DFT results

According to RPBE on r2SCAN+rVV10 geometries, single Zr atom on freestanding 1H-MoS₂ monolayer with two adjacent S vacancies in the top S layer (remark: not checked against measurements) has an E_b(top→bottom) through the sheet, referenced to the landing site of 4.24 eV and a through-layer migration barrier for an atom landing on the lower face, relative to its landing site of 1.40 eV. According to r2SCAN+rVV10, single Re atom on freestanding pristine hexagonal bilayer SiO₂ (remark: not checked against measurements) has a barrier to cross the sheet from its landing position of 1.18 eV. According to RPBE on r2SCAN+rVV10 geometries, Ru single atom on defective free-standing graphene with one C vacancy (remark: not checked against measurements; leaving the opening costs more) has a barrier to cross the sheet from its landing position of 4.18 eV. According to HSE06+rVV10 on r2SCAN+rVV10 geometries, a single Na atom on unsupported monolayer hexagonal BN with one B vacancy at 2% equibiaxial tensile strain (remark: not checked against measurements; leaving the opening costs more) has a barrier to cross the sheet from its landing position of 2.97 eV.